Calculated properties

InGaZnO4 in a low-density amorphous state at 5.24 g/cm³, O atom (bonded to 2 In and 2 Zn at 1.93 to 2.18 Å), defect-free, melt-quenched sample 8 by LAK on r2SCAN geometries (remark: such values missed their lab check; a learned potential made the glass; the sign means little, as η is near 1) -> C_Q(¹⁷O) -1.02 MHz
amorphous phase of In-Ga-Zn-O with 2:1:3 cation stoichiometry, O atom (bonded to 1 In, 1 Ga and 1 Zn; 3.79 Å from the defect) at interstitial H (charge -1; as H on metal; nearest metals Ga at 1.6 Å, Ga at 2.0 Å, Zn at 2.6 Å, Zn at 3.1 Å and In at 3.3 Å) by r2SCAN (remark: such values missed their lab check; a learned potential made the glass; usually not the lowest form at this charge) -> C_Q(¹⁷O) 4.77 MHz, EFG asymmetry parameter η 0.37
amorphous phase of In-Ga-Zn-O with 1:3:6 cation stoichiometry, O atom (bonded to 4 Zn; 3.39 Å from the defect) at interstitial H (charge -1; as H on metal; nearest metals Zn at 1.7 Å, Zn at 1.7 Å, Zn at 2.9 Å, Ga at 3.0 Å and Zn at 3.3 Å) by r2SCAN (remark: such values missed their lab check; a learned potential made the glass; usually not the lowest form at this charge; includes a lasting rearrangement of the glass) -> C_Q(¹⁷O) 1.85 MHz, EFG asymmetry parameter η 0.72
amorphous phase of In-Ga-Zn-O with 3:1:2 cation stoichiometry, O atom (bonded to 3 Ga at 1.86 to 1.93 Å), defect-free, melt-quenched sample 3 by r2SCAN with semicore states (remark: such values missed their lab check; a learned potential made the glass) -> C_Q(¹⁷O) 6.17 MHz
amorphous phase of In-Ga-Zn-O with 2:1:1 cation stoichiometry, O atom (bonded to 3 In and 1 Ga; 3.92 Å from the defect) at interstitial H (charge +1; as a hydroxyl; nearest metals In at 2.6 Å, Ga at 2.6 Å, In at 2.6 Å, Ga at 2.6 Å and In at 2.9 Å) by LAK on r2SCAN geometries (remark: such values missed their lab check; a learned potential made the glass; includes a lasting rearrangement of the glass) -> C_Q(¹⁷O) -2.15 MHz
non-crystalline In-Ga oxide of metal composition In:Ga = 1:1, O atom (bonded to 1 In and 2 Ga at 1.81 to 2.14 Å), defect-free, melt-quenched sample 1 by HSE06 on r2SCAN geometries (remark: such values missed their lab check; a learned potential made the glass) -> C_Q(¹⁷O) 4.50 MHz
amorphous In-Ga-Zn oxide (In:Ga:Zn = 1:1:4), O atom (bonded to 1 In, 1 Ga and 2 Zn; 2.78 Å from the defect) at an O vacancy (charge 0; the missing O was bonded to 1 In, 1 Ga and 1 Zn; nearest metals In at 1.1 Å, Zn at 1.8 Å, Ga at 2.9 Å, Zn at 3.1 Å and Zn at 3.3 Å) by HSE06 on r2SCAN geometries (remark: such values missed their lab check; a learned potential made the glass) -> C_Q(¹⁷O) -2.24 MHz
non-crystalline In-Zn oxide of metal composition In:Zn = 1:3, O atom (bonded to 1 In and 4 Zn at 2.04 to 2.45 Å), defect-free, melt-quenched sample 2 by r2SCAN (remark: such values missed their lab check; a learned potential made the glass) -> C_Q(¹⁷O) -3.01 MHz, EFG asymmetry parameter η 0.65
non-crystalline In-Zn oxide of metal composition In:Zn = 1:1, O atom (bonded to 2 In and 2 Zn; to 3 In and 1 Zn without the defect; 2.50 Å from the defect) at an O vacancy (charge 0; the missing O was bonded to 2 In and 1 Zn; nearest metals Zn at 1.7 Å, In at 1.7 Å, In at 2.1 Å, In at 3.2 Å and In at 3.4 Å) by LAK on r2SCAN geometries (remark: such values missed their lab check; a learned potential made the glass) -> C_Q(¹⁷O) 2.55 MHz
amorphous phase of In-Ga-Zn-O with 1:3:2 cation stoichiometry, O atom (bonded to 2 Ga and 1 Zn; 2.56 Å from the defect) at an O vacancy holding two H (charge +2; as one H on metal and a hydroxyl; the missing O was bonded to 2 In, 1 Ga and 1 Zn; nearest metals Ga at 1.7 Å, In at 2.2 Å, Zn at 2.6 Å, In at 2.7 Å and Ga at 3.7 Å) by r2SCAN (remark: such values missed their lab check; a learned potential made the glass) -> C_Q(¹⁷O) 4.47 MHz, EFG asymmetry parameter η 0.31
non-crystalline Ga-Zn oxide of metal composition Ga:Zn = 1:2, O atom (neighbours Ga at 1.86 Å (which has 4 O), Ga at 1.88 Å (4 O), Zn at 2.11 Å (4 O); 2.46 Å from the defect) at interstitial H (charge -1; as H on metal; nearest metals Zn at 1.6 Å, Zn at 1.8 Å, Ga at 2.8 Å, Ga at 2.9 Å and Ga at 3.1 Å) by HSE06 on r2SCAN geometries (remark: such values missed their lab check; a learned potential made the glass; usually not the lowest form at this charge) -> C_Q(¹⁷O) 6.52 MHz, EFG asymmetry parameter η 0.65
amorphous phase of In-Ga-Zn-O with 10:1:1 cation stoichiometry, O atom (bonded to 3 In and 1 Zn; 3.37 Å from the defect) at an O vacancy (charge +2; the missing O was bonded to 3 In and 1 Zn; nearest metals In at 2.5 Å, In at 2.5 Å, In at 2.6 Å, Zn at 2.7 Å and In at 3.3 Å) by LAK on r2SCAN geometries (remark: such values missed their lab check; a learned potential made the glass) -> C_Q(¹⁷O) -1.94 MHz
amorphous In2O3, O atom (bonded to 4 In; 3.37 Å from the defect) at an O vacancy holding one H (charge +1; as H on metal; the missing O was bonded to 3 In; nearest metals In at 2.2 Å, In at 2.2 Å, In at 2.3 Å, In at 3.8 Å and In at 3.8 Å) by LAK on r2SCAN geometries (remark: such values missed their lab check; a learned potential made the glass) -> C_Q(¹⁷O) 2.02 MHz
amorphous In-Ga-Zn oxide (In:Ga:Zn = 4:2:3), O atom (bonded to 2 In and 2 Zn; 3.10 Å from the defect) at an O vacancy (charge 0; the missing O was bonded to 2 In and 1 Ga; nearest metals Ga at 1.4 Å, In at 1.8 Å, In at 2.3 Å, Zn at 2.7 Å and Zn at 3.4 Å) by HSE06 on r2SCAN geometries (remark: such values missed their lab check; a learned potential made the glass) -> C_Q(¹⁷O) -2.00 MHz
non-crystalline In-Zn oxide of metal composition In:Zn = 1:2, O atom (bonded to 1 In and 3 Zn at 1.96 to 2.30 Å), defect-free, melt-quenched sample 2 by LAK on r2SCAN geometries (remark: such values missed their lab check; a learned potential made the glass) -> C_Q(¹⁷O) 4.48 MHz
non-crystalline In-Ga oxide of metal composition In:Ga = 1:5, O atom (bonded to 3 Ga at 1.85 to 1.98 Å) (the higher in coupling of 2 such), defect-free, melt-quenched sample 1 by r2SCAN with semicore states (remark: such values missed their lab check; a learned potential made the glass) -> C_Q(¹⁷O) 5.88 MHz
non-crystalline Ga-Zn oxide of metal composition Ga:Zn = 2:1, O atom (bonded to 3 Ga at 1.81 to 1.97 Å), defect-free, melt-quenched sample 2 by r2SCAN (remark: such values missed their lab check; a learned potential made the glass) -> C_Q(¹⁷O) 4.63 MHz, EFG asymmetry parameter η 0.55
amorphous phase of In-Ga-Zn-O with 2:2:1 cation stoichiometry, O atom (bonded to 2 In and 1 Ga; 2.70 Å from the defect) at interstitial H (charge -1; as H on metal; nearest metals In at 1.9 Å, In at 2.0 Å, In at 2.2 Å, Zn at 2.9 Å and Ga at 3.2 Å) by LAK on r2SCAN geometries (remark: such values missed their lab check; a learned potential made the glass; usually not the lowest form at this charge) -> C_Q(¹⁷O) 4.36 MHz
amorphous phase of In-Ga-Zn-O with 1:1:2 cation stoichiometry, O atom (bonded to 1 In, 1 Ga and 2 Zn; 3.32 Å from the defect) at interstitial H (charge +1; as a hydroxyl; nearest metals Zn at 2.5 Å, Zn at 2.6 Å, In at 2.7 Å, In at 2.8 Å and Ga at 2.9 Å) by r2SCAN (remark: such values missed their lab check; a learned potential made the glass; includes a lasting rearrangement of the glass) -> C_Q(¹⁷O) -2.96 MHz, EFG asymmetry parameter η 0.37
non-crystalline In-Ga oxide of metal composition In:Ga = 3:1, O atom (bonded to 2 In and 1 Ga at 1.87 to 2.17 Å), defect-free, melt-quenched sample 3 by r2SCAN with semicore states (remark: such values missed their lab check; a learned potential made the glass) -> C_Q(¹⁷O) 5.54 MHz